First-principles data

AlZnScO4 [R3m], Cu_Zn, under -3% of biaxial strain in the (0001) plane (on the ordered crystal's own axes), 1 in 4 | DFT (PBEsol) | a-axis lattice constant: 3.118 Å | c: 25.91 Å | average bond length at the dopant site (4 nearest neighbors): 1.951 Å | atomic volume change ΔΩ/Ω_0: 0.189 %
In3Ga2As3Sb2 [Cm], neutral In-on-Sb antisite (next to 3 Ga and 1 In), 30-atom cell, from the pure elements | DFT (r2SCAN) | formation enthalpy: 1.65 eV
Th2Sn3Bi3 [R-3m], Pb substituting for Sn, 1 in 12 | DFT (PBEsol) | ΔE_sub: 0.26 eV
RbAgIn2Br8 [P-1] | PET-OMat-S+D3(BJ) (machine-learned potential) | bulk modulus B_0: 23 GPa
GaAlP2 [P1], neutral Ga vacancy (site 2 of 2), 32-atom cell | hybrid DFT (HSE06) (remark: doubtful) | net spin magnetic moment per cell: 3 μ_B
Zn3MgS4 [P3m1], neutral V_S (site 1 of 4), 32-atom cell | DFT (PBEsol) | average nearest-neighbor outward relaxation at the defect site: -0.206 Å | largest displacement of a host atom: 0.640 Å
lonsdaleite-type Sn, As_Sn, 2.78% As | DFT (PBE) | DOS near E_F (about ±0.4 eV): 0.167 states/eV per atom
Bi4Sb2Te9, freestanding sheet | DFT (PBEsol) | electron affinity χ: 4.41 eV